DFT results

Task: estimate the r2SCAN meta-GGA result for an In atom (bonded to 5 O; 3.50 Å from the defect) at interstitial H (charge -1; as H on metal; nearest metals Ga at 1.8 Å, Zn at 1.8 Å, Zn at 2.0 Å, Ga at 2.7 Å and In at 3.5 Å) in melt-quenched amorphous InGaZnO4 (quench rate 270 K/ps) (remark: such values missed their lab check, which had only other elements; a learned potential made the glass; usually not the lowest form at this charge).
Answer: quadrupole coupling C_Q of ¹¹⁵In 153 MHz and field-gradient asymmetry η 0.56